DFT results

BaSrIrGa (11-20) (space group R3m), 8.7 Å thick film by HSEsol+SOC (remark: doubtful: it includes the strain energy of another functional's geometry) => surface energy 0.6 J/m²